Task: estimate the HSE06 + SOC result for hole-type charge carriers in Cd₄Te₃Se in No. 215.
Answer: maximum S²σ/τ at 300 K 5.8 ×10¹⁰ W/(m K² s), maximum S²σ/τ at 600 K 17 ×10¹⁰ W/(m K² s) and maximum S²σ/τ at 900 K 32 ×10¹⁰ W/(m K² s)

Task: estimate the r2SCAN meta-GGA result for La₄Ce₃YN₈ in No. 166 (remark: without LO-TO splitting).
Answer: highest Γ-point phonon frequency 459 1/cm